DFT results

We ran HSE06 on BaSr2Sc4O9 [R-3m] (remark: doubtful: the cell and its end members may not have kept one structure) and found that its energy of mixing from Ba3Sc4O9 and Sr3Sc4O9 in the R-3m structure is -7.577 meV/atom. When Ba2SrSc4O9 [R-3m] is calculated with LDA (remark: doubtful: the cell and its end members may not have kept one structure), the energy of mixing from Ba3Sc4O9 and Sr3Sc4O9 in the R-3m structure is 14.55 meV/atom.